Simulation summary

compound, symmetry, case, method, remark, result
α-TaO(PO4), -, -, HSE, -, calculated minimum direct band gap 5.98 eV; calculated fundamental gap including spin–orbit effects 5.47 eV
Li1 O31 Sc1 Zr15, P1, (001) face, r²SCAN, may be polar, surface energy per unit area 1.3 J m-2
F30 H11 Li1 N6 Sc12, P1, -, r²SCAN, -, depth of the hole polaron level 3.11 eV; EST (hole) 1.59 eV
As2 Ga4 Ni5, Immm, -, r²SCAN, -, mass density 7.27 g/cm³; energy above the convex hull of competing phases 184 meV/atom; E_coh 3.87 eV per atom; total density of states (TDOS) at EF 0.56 per eV per atom
N7 Sc5 Ti4, R-3m, -, r²SCAN, -, total density of states (TDOS) at EF 0.386 per eV per atom
Cd1 Ge1 Li2 S3 Se1, Pmn21, -, HSE06+D3, -, calculated electronic band gap 3.2 eV
Cd5 S1 Se4, P3m1, interstitial Ag (Ag_i), r²SCAN+rVV10, -, volume occupied by a single inserted Ag atom 17.0 Å^3; ΔM_tot of the cell on adding one Ag atom 0.00 μB
columbite-type ZnV2O6, -, (010) face, "HSE06, as a correction to r²SCAN+rVV10", -, "ionization potential from the HSE06 hybrid functional 9.32 eV; E_vac − E_CBM (HSE06, most stable face) 5.83 eV"
Sc2Ge2O7, C2/c, -, HSE, -, calculated minimum direct band gap 6.33 eV; calculated fundamental gap including spin–orbit effects 6.31 eV
B10 C10 Li9, R-3m, -, r²SCAN+D4, -, mass density 2.19 g/cm³; energy above the convex hull of competing phases 50 meV/atom; total density of states (TDOS) at EF 0.04 per eV per atom
CaLaAlTiO6, Pc, (10-1) surface, r²SCAN, -, surface energy per unit area 1.5 J m-2
orthorhombic RhGe, -, -, r²SCAN, -, G-modulus 62 GPa; Young's modulus 165 GPa